Simulation summary

Q: What does vdW-DF-cx give for Sc3Te4 in R3m?
A: The ρ is 5.51 g cm⁻³, the decomposition energy ΔE_d (compound minus competing phases) is 77 meV atom⁻¹ and the electronic density of states at the Fermi level N(E_F) is 0.34 per eV per atom.

Q: What does r2SCAN give for Hf4Se in I-42d?
A: The ρ is 12.44 g cm⁻³, the decomposition energy ΔE_d (compound minus competing phases) is 87 meV atom⁻¹, the cohesive energy is 6.07 eV atom⁻¹ and the electronic density of states at the Fermi level N(E_F) is 0.28 per eV per atom.

Task: estimate the r²SCAN+rVV10 result for RbSnS3 in P-1.
Answer: ρ 3.56 g cm⁻³, decomposition energy ΔE_d (compound minus competing phases) 9 meV atom⁻¹ and cohesive energy 3.54 eV atom⁻¹

Q: What does r²SCAN+rVV10 give for Pd4Au3Ga in I4/mmm?
A: The ρ is 14.52 g cm⁻³, the decomposition energy ΔE_d (compound minus competing phases) is 14 meV atom⁻¹, the cohesive energy is 4.33 eV atom⁻¹ and the electronic density of states at the Fermi level N(E_F) is 0.16 per eV per atom.

Q: What does r²SCAN+rVV10 give for Cs3LaSb2O6 in P-3m1?
A: The ρ is 5.30 g cm⁻³, the decomposition energy ΔE_d (compound minus competing phases) is -45 meV atom⁻¹ and the cohesive energy is 4.62 eV atom⁻¹.

Q: What does HSE06+D3 give for CuGeAsTe in R3m?
A: The ρ is 5.99 g cm⁻³ and the decomposition energy ΔE_d (compound minus competing phases) is 72 meV atom⁻¹.

Q: What does r²SCAN+rVV10 give for La2PtO4 in I4/mmm?
A: The ρ is 8.61 g cm⁻³, the decomposition energy ΔE_d (compound minus competing phases) is 78 meV atom⁻¹ and the cohesive energy is 6.53 eV atom⁻¹.

Task: estimate the r2SCAN result for Pa3Sb in Pm-3m.
Answer: ρ 13.96 g cm⁻³, decomposition energy ΔE_d (compound minus competing phases) -15 meV atom⁻¹, cohesive energy 5.81 eV atom⁻¹ and electronic density of states at the Fermi level N(E_F) 1.51 per eV per atom

Q: What does r²SCAN+rVV10 give for SrSc2S4 in Pnma?
A: The ρ is 3.38 g cm⁻³, the decomposition energy ΔE_d (compound minus competing phases) is -48 meV atom⁻¹ and the cohesive energy is 5.58 eV atom⁻¹.

Q: What does r2SCAN give for InSiS3 in P-31m?
A: The ρ is 3.46 g cm⁻³, the decomposition energy ΔE_d (compound minus competing phases) is 12 meV atom⁻¹ and the cohesive energy is 3.90 eV atom⁻¹.

Q: What does r2SCAN give for Hf2Ge3Si in Pmma?
A: The ρ is 9.59 g cm⁻³, the decomposition energy ΔE_d (compound minus competing phases) is 37 meV atom⁻¹, the cohesive energy is 5.33 eV atom⁻¹ and the electronic density of states at the Fermi level N(E_F) is 0.24 per eV per atom.

Task: estimate the r²SCAN+rVV10 result for NaZn4Sb3 in P63/mmc.
Answer: ρ 5.56 g cm⁻³, decomposition energy ΔE_d (compound minus competing phases) 18 meV atom⁻¹, cohesive energy 2.19 eV atom⁻¹ and electronic density of states at the Fermi level N(E_F) 0.04 per eV per atom

Q: What does r2SCAN give for Li8As2Te in Immm?
A: The ρ is 3.04 g cm⁻³, the decomposition energy ΔE_d (compound minus competing phases) is 32 meV atom⁻¹ and the cohesive energy is 2.77 eV atom⁻¹.

Task: estimate the r²SCAN+rVV10 result for SrAu2SiSe4 in I222.
Answer: ρ 6.62 g cm⁻³ and cohesive energy 3.92 eV atom⁻¹

Task: estimate the r2SCAN result for Ti2Mo2C3 in C2/m.
Answer: ρ 6.76 g cm⁻³, decomposition energy ΔE_d (compound minus competing phases) 35 meV atom⁻¹ and electronic density of states at the Fermi level N(E_F) 0.35 per eV per atom

Q: What does r2SCAN give for HfNi2Si2 in I4/mmm?
A: The ρ is 8.76 g cm⁻³, the decomposition energy ΔE_d (compound minus competing phases) is -8 meV atom⁻¹, the cohesive energy is 5.78 eV atom⁻¹ and the electronic density of states at the Fermi level N(E_F) is 0.47 per eV per atom.

Task: estimate the r²SCAN+rVV10 result for tetragonal TlInTe2 in I4/mcm.
Answer: ρ 7.27 g cm⁻³, decomposition energy ΔE_d (compound minus competing phases) -78 meV atom⁻¹ and cohesive energy 2.98 eV atom⁻¹

Q: What does r²SCAN+rVV10 give for Mg2CdSe3 in Cmc21?
A: The ρ is 4.11 g cm⁻³, the decomposition energy ΔE_d (compound minus competing phases) is 14 meV atom⁻¹ and the cohesive energy is 3.39 eV atom⁻¹.

Task: estimate the r2SCAN result for B20 CoSi.
Answer: ρ 6.87 g cm⁻³, decomposition energy ΔE_d (compound minus competing phases) -104 meV atom⁻¹, cohesive energy 5.16 eV atom⁻¹ and electronic density of states at the Fermi level N(E_F) 0.14 per eV per atom
Experiment gives it a density of 6.57 g/cm³.

Task: estimate the r2SCAN result for Mg2HgTe3 in Cc.
Answer: ρ 5.10 g cm⁻³, decomposition energy ΔE_d (compound minus competing phases) 11 meV atom⁻¹ and cohesive energy 2.55 eV atom⁻¹

Task: estimate the r2SCAN result for NiPtO2 in R-3m.
Answer: ρ 11.15 g cm⁻³, decomposition energy ΔE_d (compound minus competing phases) -86 meV atom⁻¹, cohesive energy 4.93 eV atom⁻¹ and electronic density of states at the Fermi level N(E_F) 0.41 per eV per atom

Task: estimate the r2SCAN result for Fe8Al2Si in C2/m.
Answer: ρ 6.67 g cm⁻³, decomposition energy ΔE_d (compound minus competing phases) 41 meV atom⁻¹, cohesive energy 4.64 eV atom⁻¹ and electronic density of states at the Fermi level N(E_F) 0.59 per eV per atom

Q: What does r²SCAN+U give for EuGdCuO4 in I4mm?
A: The ρ is 8.06 g cm⁻³ and the decomposition energy ΔE_d (compound minus competing phases) is 0 meV atom⁻¹.

Task: estimate the r2SCAN result for MnPd2Ag in I4/mmm.
Answer: ρ 10.05 g cm⁻³, decomposition energy ΔE_d (compound minus competing phases) 45 meV atom⁻¹, cohesive energy 3.88 eV atom⁻¹ and electronic density of states at the Fermi level N(E_F) 0.32 per eV per atom